Computed values

Compound, Space group, Case, Functional, Remark, Result
CuAlC2O6, R-3, -, BLYP, -, formation energy -1.6 eV per atom
Mn3Co3Sn2, P4mm, +0.75% [100] uniaxial strain, SevenNet-l3i5 (machine-learned potential), not the ground state, "energy relative to the unstrained cell 0.199 meV/atom; uniaxial stress, positive in tension 0.513 GPa"
InGaAlAs3, P3m1, -, r²SCAN+D3(BJ), -, elastic Debye temperature 316.6 K
PbCaHf2O6, Pmm2, -, HSE06@PBE, -, calculated smallest direct gap 4.841 eV
Mo5RuAl2, P-4m2, +1.6% biaxial strain in the (110) plane, SevenNet-0 (machine-learned potential), -, "energy relative to the unstrained cell 7.148 meV/atom; mean in-plane stress, positive in tension 4.514 GPa"
Au2MnF6, P42/mnm, -, PBE+U, -, magnetic moment 0.3 μB per atom
TiW5, Cmmm, -, EAM (force field), -, volume 16 Å³ per atom
Co2NiZn7O10, P3m1, -, r²SCAN, -, largest spin moment on one atom 2.630 μB